| crystal | method | result |
|---|---|---|
| cubic LaPt2 (110)/monoclinic Ga2Se3 (010) junction | r²SCAN+rVV10 | shortest distance across 2.43 Å; interface dipole -1.73 eV |
| body-centered cubic W (111)/trigonal AgScSe2 (0001) junction | r²SCAN+rVV10 | shortest distance across 2.75 Å; interface dipole 1.14 eV |
| 3C-Ag (110)/tetragonal AlGaAs2 (100) [zincblende (110)] junction | r²SCAN+rVV10 | shortest distance across 2.55 Å; interface dipole -0.44 eV |
| cubic V3Ge (100)/hexagonal LaBr3 (11-20) junction | r²SCAN+rVV10 | shortest distance across 2.43 Å; interface dipole -0.22 eV |
| monoclinic CuAl (001)/cation-ordered rock-salt Li3NbO4 (100) junction | r²SCAN+rVV10 | shortest distance across 1.89 Å; interface dipole 1.32 eV |
| Pnma Co2Si(100) on P42/nmc Zn3P2(001) | r²SCAN+rVV10 | shortest distance across 2.10 Å; interface dipole 0.00 eV |
| P63/mmc Ta2AlC(0001) on P63/m AcCl3(10-10) | r²SCAN+rVV10 | shortest distance across 2.54 Å; interface dipole 1.03 eV |
| cubic CoGa (110)/triclinic Fe3Al2Si3 (001) junction | r²SCAN+rVV10 | shortest distance across 2.25 Å; interface dipole 0.50 eV |
| TiSi2 (021) [Cmcm]/bixbyite Gd2O3 (110) junction | r²SCAN+rVV10 | shortest distance across 1.72 Å; interface dipole 3.03 eV |
| Fe2P-type Pd2Si (10-10)/tetragonal MgH2 (100) junction | r²SCAN+rVV10 | shortest distance across 1.66 Å; interface dipole 0.62 eV |
| Cu3Au-type HfIr3 (111)/hexagonal MoS2 (0001) junction | r²SCAN+rVV10 | shortest distance across 2.32 Å; interface dipole 0.18 eV |
| hexagonal Cr2AlC (0001)/cubic CsH (100) junction | r²SCAN+rVV10 | shortest distance across 1.64 Å |